First-principles data

α-quartz SiO2(0001) surface with 9.7 geminal OH groups per nm², etch step (*O)2SiF2 + HCl(g) + H2O(g) → (*O)SiClF2 + *OH + H2O(g) (HCl breaking the Si-O back bond, with H2O as the proton's relay), 1.44 nm² slab model by r²SCAN+rVV10 (remark: a proton is already shared or passed in the adsorbed state; the saddle covers only a later part of the step) => ZPE correction to Ea (adsorbed state → TS) 0.01 eV